compound, method, minimum adatom–Rh distance at the TS of the lowest-barrier hop [Å], "adatom z coordinate at the saddle point of the easiest hop, with the clean surface's topmost atom at z = 0 [Å]", Bader partial charge at the lowest-barrier hop's transition state [e], Hirshfeld spin moment (absolute value) of the diffusing adatom at the top of the lowest hopping barrier [μB]
lone Au ad-atom on Rh(111), DFT (PBEsol), 2.58, 2.16, -0.15, 0.00